Calculated properties

Q: What does r2SCAN+rVV10 give for a vacuum-separated Hf<sub>0.5</sub>Zr<sub>0.5</sub>O<sub>2</sub> (100) slab containing 8 cation planes and constructed from the tetragonal structure (space group P42/nmc) (clean film at a biaxial strain of +3%, Hf planes alternating with Zr planes, indexed to a 3.6 × 3.6 × 5.2 Å bulk cell) (remark: not checked against measurements; it may have no barrier to the lower form; only metastable)?
A: The mean cation–anion bond length in cation layer 1 (numbered from the surface, average of the two faces) is 2.046 angstrom, the mean cation–anion bond length in cation layer 2 (numbered from the surface, average of the two faces) is 2.123 angstrom, the mean cation–anion bond length in cation layer 3 (numbered from the surface, average of the two faces) is 2.169 angstrom and the mean cation–anion bond length in cation layer 4 (numbered from the surface, average of the two faces) is 2.152 angstrom.

Task: estimate the r2SCAN+rVV10 result for a free-standing (011) film of 8 cation layers cut from monoclinic (P21/c) ZrO2 (with 4 H2O taken up on each face per 38 Å² cell) (remark: not checked against measurements).
Answer: mean cation–anion bond length in cation layer 1 (numbered from the surface, average of the two faces) 2.144 angstrom, mean cation–anion bond length in cation layer 2 (numbered from the surface, average of the two faces) 2.139 angstrom, mean cation–anion bond length in cation layer 3 (numbered from the surface, average of the two faces) 2.143 angstrom and mean cation–anion bond length in cation layer 4 (numbered from the surface, average of the two faces) 2.139 angstrom

Task: estimate the r2SCAN+rVV10 result for a slab model of the monoclinic HfO<sub>2</sub> (001) surface (P21/c, free-standing, 6 cation layers) (O → 2 F substitution, 1 per 26 Å² on each side) (remark: not checked against measurements).
Answer: mean cation–anion bond length in cation layer 1 (numbered from the surface, average of the two faces) 2.078 angstrom, mean cation–anion bond length in cation layer 2 (numbered from the surface, average of the two faces) 2.126 angstrom and mean cation–anion bond length in cation layer 3 (numbered from the surface, average of the two faces) 2.125 angstrom